PbZn2O3 (Immm) (at 5 GPa) was studied in r²SCAN, where its conduction-band effective mass equals 0.86 m₀.